[DFT-r2SCAN] CoPd [R-3m]: formation energy per atom = 0.1 eV per atom
[DFT-r2SCAN] Lu1 O6 U2 [No. 71]: formation energy per atom = -3.7 eV per atom
[DFT-r2SCAN] B6 Li1 Y2 [No. 51]: formation energy per atom = -0.5 eV per atom
[DFT-r2SCAN] Be1 C1 Y1 [No. 187]: formation energy per atom = -0.3 eV per atom